Calculated properties

Q: What does DFT-HSE06 give for Pt2CuAl (Fm-3m)?
A: The energy of formation is -0.81 eV per atom.

Q: What does DFT-PBEsol give for lanthanum orthoniobate (#36)?
A: The energy of formation is -3.18 eV per atom.

Q: What does DFT-HSE06 give for Sr3Mg2As4 (#12)?
A: The energy of formation is -1.11 eV per atom.

Q: What does WC give for In4AsPBi2 (I-4)?
A: The energy of formation is -0.05 eV per atom.

Task: estimate the AM05 result for AgTlGeH6 (P312).
Answer: energy of formation 0.42 eV per atom

Task: estimate the DFT-r2SCAN result for Ca2YLuCo4Ge4 (#12).
Answer: energy of formation -0.39 eV per atom

Task: estimate the r2SCAN+SOC result for Li3Ag2AuAt6 (P31m) (remark: doubtful: it includes the strain energy of another functional's geometry).
Answer: energy of formation -0.50 eV per atom

Task: estimate the DFT-HSE06 result for Pt2P3N (#4).
Answer: energy of formation -0.44 eV per atom

Task: estimate the r2SCAN+D3(BJ) result for Li3Au3H4F2 (#8) (remark: doubtful: it includes the strain energy of another functional's geometry).
Answer: energy of formation -0.89 eV per atom

Q: What does PET-OMat-S (machine-learned potential) give for Si4CGe3 (#115)?
A: The energy of formation is 0.23 eV per atom.

Q: What does DFT-r2SCAN give for CaNiSi2 (R3m)?
A: The energy of formation is -0.55 eV per atom.

Q: What does r2SCAN+rVV10 give for MgZn3S2Te2 (#160) (remark: doubtful: it includes the strain energy of another functional's geometry)?
A: The energy of formation is -0.78 eV per atom.

Q: What does DFT-PBEsol give for NaCdAs (#216)?
A: The energy of formation is -0.33 eV per atom.

Task: estimate the PET-OMat-S (machine-learned potential) result for CdHg3ZnS5 (#160).
Answer: energy of formation -0.34 eV per atom

Task: estimate the DFT-r2SCAN result for Hf2AlSi2 (Immm).
Answer: energy of formation -0.67 eV per atom

Q: What does rVV10+SOC give for BaSn2Te3 (#164)?
A: The energy of formation is -0.76 eV per atom.

Q: What does DFT-PBEsol give for Ti2Nb (#63)?
A: The energy of formation is 0.09 eV per atom.

Task: estimate the DFT-PBEsol result for ordered CdSe0.25Te0.75 (#25).
Answer: energy of formation -0.42 eV per atom

Q: What does DFT-r2SCAN give for CaMg3C8 (#71)?
A: The energy of formation is 0.17 eV per atom.

Task: estimate the MACE-MPA-0 (machine-learned potential) result for Cu6Se3S (R3).
Answer: energy of formation -0.13 eV per atom

Q: What does MS2 give for ZnGa3N4 (#215) (remark: doubtful: it includes the strain energy of another functional's geometry)?
A: The energy of formation is -0.11 eV per atom.

Q: What does DFT-PBEsol give for LaBiO4 (#15)?
A: The energy of formation is -2.04 eV per atom.

Q: What does N12 give for MgNiO2 (#47)?
A: The energy of formation is -1.68 eV per atom.

Task: estimate the DFT-HSE06 result for MgZn2CdTe2Se2 (#6).
Answer: energy of formation -0.82 eV per atom